Simulation summary

With evGW0@PBEsol, we obtain for BrN3Pb (P2_1/m) an absorption edge at α = 10 μm⁻¹ of 4.229 eV, a reflectivity at 589 nm of 16.78 %, a refractive index at 589 nm of 2.388, an optical extinction coefficient at a wavelength of 589 nm of 0.000, a refractive index at 193 nm of 2.142 and an optical extinction coefficient at a wavelength of 193 nm of 1.961.
With HSE06 hybrid DFT, we obtain for Pb2CdZnSe4 (Pm) (at 0.5 GPa) a computed bandgap energy of 1.83 eV.
Calculations on Hf3RhSb2Zr3 (P-62m) with TPSS (remark: doubtful: it includes the strain energy of another functional's geometry) yield an E_form of -0.68 eV/atom.
Calculations on hcp copper with r2SCAN-L yield an electronic density of states near the Fermi level (within about 0.2 eV) of 0.327 states/eV per atom and a mean magnitude of the group velocity on the Fermi surface of 9.996 10⁵ m/s.
Calculations on La2NiPdZn (Imm2) with MACE-MPA-0 (machine-learned potential) yield a Voigt–Reuss–Hill shear modulus of 18.02 GPa, a modulus of elasticity (Hill average) of 49.49 GPa, a Poisson's ratio (Voigt–Reuss–Hill average) of 0.373, a polycrystalline longitudinal sound velocity of 3.413 km/s, a polycrystalline shear wave velocity of 1.535 km/s and a θ_D from the mean sound velocity of 183.8 K.
With r2SCAN meta-GGA, we obtain for MoN4Ta2W (P3m1) an atomic volume of 10.5 Å³/atom.
With DFT (PBEsol), we obtain for CrN3VZr (P3m1) (+0.75% isotropic strain within the (0001) plane) a computed bandgap energy of 0.00 eV.
With TASK, we obtain for Al4GaNP4 (Imm2) (+2% uniaxial strain along [001], other dimensions held) (remark: doubtful: the differences between the cells may be largely numerical noise or rounding) an average electron effective mass of 0.29 m_0.
With r2SCAN meta-GGA, we obtain for As8InPbSi2Zn4 (Amm2) (+2% axial strain along [010] at fixed cross-section) an electronic density of states near the Fermi level (within about 0.4 eV) of 0.305 states/eV per atom, a strain energy per atom of 2.953 meV atom⁻¹ and a uniaxial stress (tension positive) of 2.121 GPa.
With MS-PBEl, we obtain for BaCaSr2Te4 (P2/m) a computed E_g^dir of 2.096 eV.
With MACE-MPA-0 (machine-learned potential), we obtain for CuOSc3 (Cmcm) a softest optical mode frequency at q = 0 (negative if unstable) of 78.77 1/cm.
With DFT (PBEsol), we obtain for Co5Pd (P4/mmm) (+1.5% isotropic strain within the (110) plane) (remark: doubtful) a strain energy per atom of 4.062 meV atom⁻¹.
With v2-sregTM, we obtain for Au2FeGa (Fm-3m) (remark: not the ground state) an electronic density of states near the Fermi level (within about 0.2 eV) of 0.721 states/eV per atom, a mean magnitude of the group velocity on the Fermi surface of 4.526 10⁵ m/s, an electron spin polarization in an energy window around E_F of -59.92 % and a maximum atom-resolved spin moment of 2.905 μ_B.
Calculations on ordered GaAs0.4Sb0.6 (I-4m2) with MACE-MPA-0+D3(BJ) (machine-learned potential) yield an E_form of -0.17 eV/atom.
With r2SCAN+rVV10, we obtain for alpha-nickel(II) molybdate (+2.4% isotropic strain within the (001) plane) a net magnetic moment μ of 0.33 μB per atom.
With DFT (PBEsol), we obtain for AsCuLi2S4 (I-42m) an atomic volume of 18.9 Å³/atom.
Calculations on Mg2Se4Sn (Fd-3m) (-0.8% isotropic strain within the (001) plane) with r2SCAN meta-GGA yield a ρ_calc of 4.666 g/cc, a nearest-neighbor distance averaged over all atoms of 2.599 angstrom, a minimum first-shell distance around Se of 2.564 angstrom, a longest center-to-vertex distance in the Se coordination polyhedron of 2.707 angstrom and a strain along the (001) plane normal of 0.983 %.
Calculations on Ga3In4P5Sb2 (R3m) with optPBE-vdW yield an electronic density of states near the Fermi level (within about 0.4 eV) of 0.408 states/eV per atom.
With r2SCAN meta-GGA, we obtain for yttrium nickel borocarbide (YNi2B2C) (I4/mmm) (+4.5% shear deformation between [001] and [100]) a nearest-neighbor distance averaged over all atoms of 1.849 angstrom, a minimum first-shell distance around Ni of 2.060 angstrom and a longest center-to-vertex distance in the Ni coordination polyhedron of 2.095 angstrom.
With r2SCAN meta-GGA, we obtain for L12 ZrPt3 (Pm-3m) an E_form of -1.11 eV/atom. In the lab, ZrPt3 (P63/mmc) shows a formation enthalpy of -552 kJ/mol (298 K).
Calculations on strontium dioxide (SrO2) (Pnma) (-0.8% isotropic strain within the (001) plane) with r2SCAN meta-GGA yield a median photon energy hν for optical transitions of 10.09 eV and a mean in-plane stress (negative in compression) of -0.732 GPa.
Calculations on CrRh5 (P4/mmm) (+1.2% axial strain in the [100] direction) with DFT (PBEsol) yield a computed bandgap energy of 0.00 eV.
Calculations on As2Ga5N2P (R3m) (-2.4% isotropic strain within the (0001) plane) with r2SCAN meta-GGA yield an atomic volume of 16.8 Å³/atom.
With rVV10, we obtain for C20H13Br2N (P-1) a bulk elastic modulus of 10 GPa.
Calculations on B6Nb4Zr (Cmmm) with r2SCAN meta-GGA yield an atomic volume of 11.1 Å³/atom.
With DFT-LDA, we obtain for As6Ga2Sb3Sc (P3m1) (remark: doubtful: it includes the strain energy of another functional's geometry) an E_form of -0.04 eV/atom.
With revTPSS, we obtain for Nb3Pb2Ti3 (R32) an electronic density of states near the Fermi level (within about 0.2 eV) of 1.442 states/eV per atom, an electron spin polarization in an energy window around E_F of 0.73 % and a maximum atom-resolved spin moment of 0.196 μ_B.
With DFT (PBEsol), we obtain for BaNiCu2 (R3m) (+2% biaxial strain in the (0001) plane) an atomic volume of 20.5 Å³/atom.
Calculations on diantimony trisulfide (Sb2S3) (R-3c) (at 1 gigapascals) with HSE06 hybrid DFT yield a change in cell volume of -7.333 %.
Calculations on FSSm (P4/nmm) (at 12 gigapascals) with DFT (PBEsol) yield a change in cell volume of -9.645 %.
With PET-OMat-S (machine-learned potential), we obtain for AgAl3Ba (I4mm) a softest optical mode frequency at q = 0 (negative if unstable) of 84.70 1/cm.
Calculations on anatase titanium(IV) oxide with rMS-RPBEl yield a hole effective mass m_h* harmonically averaged over directions of 1.470 m_0. Experiment gives it a hole mass of 0.8 m_e (anatase).